Computed values

compound & space group & functional & computed E_gap [eV] \\
\hline
rhombohedral TiP2S6 & #146 & DFT-HSE06 & 2.1 \\